wurtzite ZnO(10-10) face after fluorination to 11.9 F atoms per nm², surface Zn atom (bonded to 2 F and 2 O, and to F of the adsorbate; 1.3 Å below the adsorbate-free surface's top heavy atom) beside reacted XeF2 (split into FXe (on O) and F (on Zn)), coverage 0.75 per nm²; r²SCAN+rVV10 (remark: the surface is metastable, as it has a lower form; other products may be lower); shortest Zn–F bond: 1.95 Å; d_max(Zn–F): 1.97 Å; shortest Zn–O bond: 2.12 Å; d_max(Zn–O): 2.19 Å; substrate–adsorbate bond distance d(Zn–F): 2.08 Å